{"formula": "CdZnW2O8", "sg": "P2", "case": "neutral missing O atom (VO) (site 2 of 4), 24-atom simulation cell, with respect to the elemental phases", "xc": "vdW-DF-cx", "remark": "doubtful: it includes the strain energy of another functional's geometry", "defect formation energy [eV]": 5.1}
{"formula": "MgZn2O3", "sg": "I-4m2", "case": "neutral missing O atom (VO) (next to 2 Mg and 2 Zn), 30-atom simulation cell, with respect to the elemental phases", "xc": "DFT (PBEsol)", "defect formation energy [eV]": 4.8}
{"formula": "MgRuSn4", "sg": "I4/mcm", "case": "neutral missing Ru atom (VRu), 24-atom simulation cell, with respect to the elemental phases", "xc": "SevenNet-l3i5 (machine-learned potential)", "defect formation energy [eV]": 1.4}
{"formula": "Ta6CN2", "sg": "P312", "case": "neutral N vacancy (site 2 of 2), 27-atom cell, from the pure elements", "xc": "PET-OMAD-S (machine-learned potential)", "defect formation energy [eV]": 3.9}